DFT results

- amorphous SiOCN with 11% H (modelled as Si40O40N18C10H14), reaction Si-O + CH3OH → Si-OCH3 + H-O of one molecule with one Si-O bond, at one 1.63 Å bond picked for a low transition state, with the attacked Si bonded to 4 O, and the leaving O to 2 Si at an angle of 156° to the bond: r2SCAN on r2SCAN+rVV10 geometries (remark: the same calculation in r2SCAN+rVV10 missed its lab check on reaction energies; the glass is a bond-switching model) energy change on reaction, starting from the free gas and the gas-free glass (negative when favoured) -0.51 eV
- the aqueous cleavage of the Ga-N bond of GaCl2(H2O)-NHGa(OH)2(H2O) (a cluster model of GaN) by water, 3 further explicit waters, in pure water, hydrolysis: ωB97M-V/SMD//B3LYP-D4 (remark: this method missed its lab check; the change with temperature is unreliable; the metal has fewer neighbors than in many solids, so may react far more easily than its film; the metal may hold too few waters; ωB97M-V's barriers on metals are below measured ones; forms with a further bridge, which can be much lower, were left out) activation free energy at 80 °C (largest rise from the reactants or any earlier minimum) 61.7 kJ mol⁻¹, log₁₀(k_TST/s⁻¹) per bond (pure H₂O, 80 °C) 3.7, activation free energy at 160 °C (largest rise from the reactants or any earlier minimum) 76.0 kJ mol⁻¹, log₁₀(k_TST/s⁻¹) per bond (pure H₂O, 160 °C) 3.8
- otherwise clean GaAs(001)-β2(2×4), reaction PH2* + H* → PH* + H2(g) (elimination from an adsorbed fragment; the group's H leaves with the other site's H) at a threefold atom at the trench's edge and the dimer atom that it bears (Ga-PH2 and As-H), 2.55 nm² cell: RPBE//r2SCAN+rVV10 (remark: not checked against measurements) E_act 1.98 eV
- amorphous In-Ga mixed oxide with a molar In-to-Ga ratio of 2:1, O atom (bonded to 2 In and 1 Ga; 3.96 Å from the defect) at an O vacancy (charge 0; the missing O was bonded to 2 In and 1 Ga; nearest metals In at 1.7 Å, In at 1.9 Å, Ga at 2.0 Å, In at 3.6 Å and In at 3.8 Å): HSE06 on r2SCAN geometries (remark: such values missed their lab check; a learned potential made the glass) NQCC C_Q for ¹⁷O 5.29 MHz
- amorphous multicomponent oxide with In, Ga and Zn cations in a mole ratio of 1:3:6, 84 O atoms, defect-free, quenched sample 5: r²SCAN (remark: not checked against measurements; a learned potential made the glass) mean initial-state ΔEB(O 1s) of the 5 atoms bonded to 1 In, 1 Ga and 1 Zn (vs. mean of all O) -0.15 eV, mean initial-state ΔEB(O 1s) of the 11 atoms bonded to 1 In, 1 Ga and 2 Zn (vs. mean of all O) -0.04 eV, initial-state ΔBE(O 1s), avg. of the 8 atoms bonded to 1 In + 3 Zn vs. avg. of all O -0.22 eV, mean O 1s core-level binding-energy shift in the initial-state approximation for the 8 sites bonded to 4 Zn, with respect to the mean of all O sites -0.13 eV
- hydroxylated α-Al2O3 (0001) facet with bridge-bonded OH at a surface concentration of 15.3/nm², Al atom (in AlBr; bonded to Br, and to 3 O of the surface) of the adsorbed product of the step O-H* + O-AlBr2* → (O)2AlBr* + HBr (earlier: AlBr3 monomer binds at O-H and loses Br as HBr), coverage 0.73 per nm²: HSE06 ΔSCF on r2SCAN+rVV10 geometries (remark: its lab check passed, but had no case like this; its calibration, in a metal, may not carry over; the product may have lower forms) BE(Al 2p3/2) relative to E_vac of the surface prior to adsorption (single-line experimental calibration) 77.82 eV
- bare Mo(110), Si atom (in C2H6FSi; bonded to F and 2 C, and to 2 Mo of the surface) of reacted SiMe3F (split into C2H6FSi (on Mo) and CH3 (on Mo)), coverage 0.89 per nm²: PBEsol ΔSCF on r2SCAN+rVV10 geometries (remark: not checked against measurements; other products may be lower) core-level Si 2p3/2 binding-energy shift (relative to Si bonded to F and 3 C in gaseous SiMe3F, after adding the adsorbate-free surface's work function) -1.66 eV
- rock salt AlN with P on 8.33% of the anion sites, stress-free, Al48P4N44 cell: GGA-PBEsol (remark: the same calculation in r2SCAN+rVV10 missed its lab check) energy above the wurtzite phase 339.9 meV per formula unit